Calculated properties

- CrInO2(11-20) surface (space group R-3m, no. 166), d_slab = 7.5 Å: r2SCAN meta-GGA work function 3.7 eV
- Y2Mg4Ca3, thin film exposing the (0001) face, thickness t ≈ 10 Å (ordered-cell indices), Sr substitution at the outermost Ca sites: SCAN+rVV10 work function 2.3 eV
- Al6CuRu3(010) surface (space group Amm2, no. 38), d_slab = 8.7 Å: r2SCAN meta-GGA work function 4.7 eV
- Al2ZnSc2(100) surface (space group P4/mbm, no. 127), d_slab = 13.1 Å: DFT (PBEsol) work function 3.6 eV
- V2MoAu (space group P4/nmm), (001) surface, 12.3 Å film: HSE06 hybrid DFT work function 4.9 eV
- Sn2Ag3Au4(100) surface (space group C2/m, no. 12), d_slab = 13.1 Å: DFT-LDA work function 4.6 eV
- SnRh5(010) surface (space group C2/m, no. 12), d_slab = 7.8 Å: DFT (PBEsol) work function 5.0 eV
- LaYGa2 (space group P4/mmm), (110) surface, 15.3 Å film: r2SCAN meta-GGA work function 3.2 eV
- ZnCo2Ge(110) surface (space group P4/mmm, no. 123), d_slab = 6.0 Å: optB86b-vdW work function 4.9 eV
- L12 ZnCu3(111) surface, d_slab = 6.3 Å: MVS work function 4.7 eV
- BiPd7Te2(100) surface (space group I4/mmm, no. 139), d_slab = 8.7 Å: DFT (PBEsol) work function 4.5 eV
- Al3Sc2Ge2, thin film exposing the (100) face, thickness t ≈ 10 Å (ordered-cell indices), Mg substitution at the outermost Al sites: DFT-LDA work function 3.5 eV
- Pt7Rh3, thin film exposing the (100) face, t_film ≈ 14 Å, surface ∥ parent {110}_cubic, outermost Pt → Au: DFT (PBEsol) work function 5.0 eV
- Ni5Pd(10-10) surface (space group P-62m, no. 189), d_slab = 11.3 Å: r2SCAN meta-GGA work function 4.3 eV
- Cu3Ag(110) surface (space group P4/mmm, no. 123), d_slab = 7.6 Å: HSE12 (remark: doubtful) work function 4.2 eV
- Al4AuPd, thin film exposing the (101) face, t_film ≈ 14 Å, surface ∥ parent {111}_cubic, outermost Al → In: HSE06 hybrid DFT work function 3.8 eV
- half-Heusler CuMgSb(110) surface (space group F-43m, no. 216), d_slab = 6.5 Å: r2SCAN meta-GGA work function 4.2 eV
- RuFeIr3, (001) film, about 10 Å thick (on the ordered crystal's own axes): vdW-DF-C09 work function 5.3 eV
- Pt6ScMg8(10-11) surface (space group R-3, no. 148), d_slab = 12.3 Å: r²SCAN+SOC work function 3.7 eV
- CaZn2GaAl, (100) film, about 10 Å thick ({100} on the underlying tetragonal axes), with In for the outermost Al: r2SCAN meta-GGA work function 4.1 eV
- RuY2Ca, thin film exposing the (110) face, thickness t ≈ 10 Å (ordered-cell indices), Mg substitution at the outermost Ca sites: rev-vdW-DF2 work function 3.5 eV
- SnY5S4(100) surface (space group I4/m, no. 87), d_slab = 13.3 Å: HSE12s work function 2.7 eV
- FeCoPt4Ni4 (space group P4mm), (110) surface, 3.8 Å film: HSE06 hybrid DFT work function 5.0 eV
- Pd2YMg(110) surface (space group P4/mmm, no. 123), d_slab = 7.1 Å: r²SCAN+D3(BJ) work function 3.6 eV
- PtHf3S8, neutral Hf vacancy (VHf) (site 1 of 2) in a sheet, supercell of 36 atoms: DFT-LDA work function 6.4 eV
- GaCuPdIr(110) surface (space group F-43m, no. 216), d_slab = 10.6 Å: DFT (PBEsol) work function 5.0 eV
- InNi2Sc2, thin film exposing the (100) face, thickness t ≈ 7 Å (ordered-cell indices), Pd substitution at the outermost Ni sites: r2SCAN meta-GGA work function 3.5 eV
- CrAgSrTe3(010) surface (space group P21/m, no. 11), d_slab = 8.4 Å: DFT-LDA work function 4.5 eV
- AgZr2Sc6(10-10) surface (space group P-62m, no. 189), d_slab = 21.8 Å: DFT (PBEsol) work function 3.7 eV
- Ta2NbGe2 (space group P4/mbm), (100) surface, 3.4 Å film: vdW-DF2 work function 4.7 eV
- Ni4Rh3, thin film exposing the (001) face, t_film ≈ 12 Å, surface ∥ parent {100}_cubic, outermost Rh → Ir: HISS (remark: doubtful) work function 5.7 eV
- GaNiPdMn(100) surface (space group I-4m2, no. 119), d_slab = 3.8 Å: r²SCAN+rVV10 work function 4.3 eV